Simulation summary

| Compound | Space group | Case | Functional | Remark | Mean outward relaxation of the nearest neighbours around the defect [Å] | Maximum atomic displacement in the host lattice [Å] |
|---|---|---|---|---|---|---|
| Sr₄Au₃Bi | No. 139 | neutral V_Au defect (8-fold site), 32-atom supercell | r2SCAN | - | 0.058 | 0.300 |
| SrCoSi | P4/nmm | neutral Si-on-Co antisite, 24-atom cell | r2SCAN | - | 0.146 | 0.164 |
| Ba₃YFe₂O₉ | No. 164 | neutral V_Ba defect (site 1 of 2), 30-atom supercell | r2SCAN | - | 0.016 | 0.137 |
| Ir3Rh | P4/mmm | neutral Ir vacancy (next to 8 Ir and 4 Rh), 32-atom cell | r2SCAN | - | -0.028 | 0.042 |
| ordered MoSe₀.₂₅Te₁.₇₅ | No. 8 | neutral V_Mo defect (site 4 of 4), 24-atom supercell | r²SCAN+rVV10 | - | -0.031 | 0.444 |
| MoI3 | Pmmn | neutral I vacancy (site 3 of 4), 32-atom cell | r²SCAN+rVV10 | - | 0.081 | 0.230 |
| weberite-type Na₂NiCrF₇ | - | neutral V_F defect (next to 1 Cr and 1 Ni), 44-atom supercell | r2SCAN | not the ground state | -0.259 | 0.441 |
| Ru2NiCuAl2 | P4mm | neutral Al vacancy (14-fold site), 24-atom cell | r2SCAN | - | -0.062 | 0.207 |
| LaRuIn₅ | No. 123 | neutral V_La defect, 28-atom supercell | r2SCAN | - | -0.120 | 0.146 |
| Mg4As3 | I-43d | neutral Mg vacancy, 56-atom cell | r2SCAN | - | -0.050 | 0.290 |
| Ti₄TaAl₅ | No. 10 | neutral V_Al defect (site 1 of 3), 30-atom supercell | r2SCAN | - | 0.000 | 0.051 |
| LiZrNiIn | No. 216 | neutral V_Ni defect, 32-atom supercell | r2SCAN | - | -0.037 | 0.050 |
| TiSi4C5 | Cm | neutral C vacancy (site 4 of 5), 30-atom cell | r2SCAN | - | -0.049 | 0.292 |
| EuFe₄P₁₂ | No. 204 | neutral P_Fe defect, 34-atom supercell | PBEsol | - | 0.156 | 0.163 |
| Rh2AsBi | P21/c | neutral As-on-Bi antisite, 32-atom cell | r2SCAN | - | -0.114 | 0.161 |
| IrAsTe | P213 | neutral As vacancy, 48-atom cell | r2SCAN | - | 0.003 | 0.301 |